First-principles data

We ran r2SCAN+rVV10 on a substitutional bismuth impurity at the tellurium site (BiTe) in zinc-blende ZnTe (remark: the spin is unsure) and found that its N_unpaired (q = +1) is 2, its N_unpaired (q = 0) is 1, its N_unpaired (q = -1) is 0.0, its on-site magnetic moment of Bi in the +1 charge state, integrated over the PAW sphere is 0.59 μ_B and its on-site magnetic moment of Bi in the 0 charge state, integrated over the PAW sphere is 0.29 μ_B.

We ran RPBE//r2SCAN+rVV10 on the reaction Cu* + 2 Cl* + HNMe2(g) → Cu vacancy + CuCl(NMe2)(g) + HCl(g) at a top Cu atom (originally bonded to 4 Cl) on CuCl2(001) surface (cell area 1.67 nm²) (remark: r2SCAN+rVV10 missed its lab check on which materials etch; a lower magnetic state may exist; its electronic state is in doubt) and found that its energy change of the overall reaction per etched atom is 1.33 eV.

We ran binary-encounter-Bethe (BEB) theory on G0W0 levels//ωB97X-D3(BJ) on gaseous SiMe3(OMe) (name: methoxytrimethylsilane) (remark: not checked against measurements) and found that its energy of the electron-impact ionisation cross-section maximum is 74 eV.

When an O atom (bonded to 4 Zn; 3.76 Å from the defect) at interstitial H (charge -1; as H on metal; nearest metals Zn at 1.7 Å, Ga at 1.7 Å, Zn at 2.7 Å, Zn at 3.0 Å and Zn at 3.1 Å) in amorphous gallium-zinc oxide (1:2 Ga:Zn) is calculated with HSE06 on r2SCAN geometries (remark: such values missed their lab check; a learned potential made the glass; usually not the lowest form at this charge; the sign means little, as η is near 1), the ¹⁷O quadrupole coupling constant (C_Q) is 1.38 MHz.

We ran r2SCAN+rVV10//rev-vdW-DF2 on CH4 adsorbed on the mixed aluminum/cobalt-terminated (110) face of CoAl already covered with 7.7 CH3 species per square nanometer (A = 0.91 nm²) (remark: the same calculation in rev-vdW-DF2 missed its lab check on clean surfaces; the slab's lower magnetic state isn't used) and found that its adsorption energy E_ads (negative = bound) is -0.15 eV and its ΔΔE_ads vs. clean surface (positive = weaker binding) is -0.02 eV.

We ran DFT (r2SCAN) on a calcium–nitrogen defect pair (CaAl–NO) in sapphire (Al2O3) (charge 0, atom: Al with 5 O at 1.77 to 2.16 Å and 1 N at 1.90 Å, 1.9 Å from the defect) and found that its Al Bader charge q (ground state) is 2.49 e and its change in Al Bader charge relative to the perfect crystal is -0.02 e.

When P on Si's site next to P on Si's site in beta-Si3N4 in P63/m (net spin 1 μB at charge +1 and 0 μB at charge 0, in a metastable form at charge 0) is calculated with DD-r2SCAN (remark: one charge is never the lowest (negative U); such values missed their lab check), the lattice relaxation energy in charge state +1, starting from the relaxed structure of charge state 0 is 1.51 eV, the Huang–Rhys factor for lattice relaxation after the charge-state change 0 → +1, evaluated in charge state +1 is 31, the ħω_eff, charge state q = +1, along the +1/0 configuration coordinate is 44 meV, the lattice relaxation energy in charge state 0, starting from the relaxed structure of charge state +1 is 1.47 eV, the Huang–Rhys factor for lattice relaxation after the charge-state change +1 → 0, evaluated in charge state 0 is 31 and the ħω_eff, charge state q = 0, along the +1/0 configuration coordinate is 43 meV.

We ran ωB97M-V//ωB97X-D3(BJ) on the gas-phase dissociation CuF(hfac)⁺ → CuF⁺ + hfac (hfac: hexafluoroacetylacetonato) (remark: not checked against measurements; a ground state's spin is unsure) and found that its dissociation energy at 0 K is 3.45 eV.

When an N atom (bonded to 2 Si at 1.74 to 1.75 Å and 1 Ga at 1.96 Å; 0.0 Å from the defect's centre; 1.3 Å into the amorphous Si3N4 from the interface at the metal face (0001) of Al0.25Ga0.75N) at an N dangling bond (backed by two Si and one Ga) (charge 0; spin moment 1 μB; 1.3 Å into the amorphous Si3N4 from the interface at the metal face (0001) of Al0.25Ga0.75N) in a stack of polar-oriented Al0.25Ga0.75N with Si3N4 overlayers is calculated with r2SCAN ΔSCF on HSE06 geometries (remark: atoms' shifts narrowly missed their lab check; one small model of the interface; the mean of any spin-split line; the carrier is trapped on other atoms nearby; includes this model's interface dipole), the N 1s XPS peak shift towards higher binding energy from the mean peak position inside defect-free Al0.25Ga0.75N is -0.42 eV.

When the sixth transition state in the aqueous cleavage of the Si-O bond of SiF3-OAl(OH)3⁻ (a cluster model of a silicate of Al) by water (3 further explicit waters, in pure water, associative path; at this point: Si-O breaks) is calculated with ωB97M-V/SMD//B3LYP-D4, the bond order (Wiberg) of the Si–O linkage to the departing fragment is 0.11, the IAO charge on the central Si atom is 1.98 e and the IAO charge on the leaving O is -0.94 e.

We ran DD-PBE0 on HSE06 geometries on a scandium–hydrogen defect pair (Sc_Hf–H_i) in orthorhombic HfO2 in Pca21 (charge -1, spin 1/2, about C1 symmetry, nucleus: Sc with 7 O at 2.11 to 2.31 Å and 1 H at 2.39 Å, part of the defect, 2.39 Å from the atom with the most spin) (remark: this charge is never the stable one; the electron may be partly the host's own) and found that its spin density integrated over the atom's Voronoi cell is 0.004 electrons.

We ran r2SCAN+rVV10 on an anatase TiO2 supercell of 16 formula units with 1 Ti replaced by Er and 1 H added interstitially (most stable arrangement identified, cell fully relaxed at 0 GPa) (remark: this method missed its lab check; the rutile cell can't hold a distortion that may lower it; these methods wrongly put other TiO2 phases below rutile) and found that its E_rel (rutile reference) is 7.7 meV per formula unit.

We ran HISS on a vacancy–hydrogen defect pair (V_Si–H_i) in zinc-blende SiGe (ordered alloy, total magnetic moment 1 μB for q = 0 and 2 μB for q = -1) (remark: the spin is unsure) and found that its mass-weighted atomic displacement between the relaxed 0 and -1 charge states is 3.82 amu^½ Å and its ΔR_max between charge states 0 and -1 is 0.23 Å.

When a nitrogen–vacancy defect pair (NO–VIn) in bixbyite In2O3 (In sublattice position coordinated by 6 O atoms, mean separation 2.19 Å, total spin magnetization 0 μB (charge state +2), 1 μB (charge state +1)) is calculated with HISS (remark: it has rearranged away from the named sites; one charge is never the lowest (negative U); the host also self-traps holes; from an extrapolated curve; such barriers missed their lab check, and real ones can be far lower), the Marcus barrier for hole capture in charge state +1 is 0.20 eV.

We ran DFT-PBEsol on BaZrO3 perovskite (1 Y replacing Zr, 1 H interstitial, 8-f.u. cell) (lowest-energy configuration found, zero stress, space group P1, pseudocubic axes with a ≤ b ≤ c) (remark: not checked against measurements; includes local shifts around the defects) and found that its average a-axis polar displacement of zirconium atoms is 0.015 Å, its b component of the average Zr polar displacement is 0.011 Å and its average polar displacement of Zr along c is 0.000 Å.

When a Cl atom (bonded to Si, and to Zr of the surface; one of 2 alike) of intact adsorbed SiCl4 on (-111)-oriented monoclinic ZrO2 after surface hydroxylation (4.5 × 10¹⁴ OH/cm² in bridging sites) (at a coverage of 0.75/nm²) is calculated with HSE06 ΔSCF on r2SCAN+rVV10 geometries (remark: its lab check passed, but had no case like this; partly dissociated, with a bond stretched by over 18%; a bond of the surface opens), the Cl 2p3/2 BE (vs. E_vac of the adsorbate-free surface, one-point calibration to experiment) is 203.28 eV.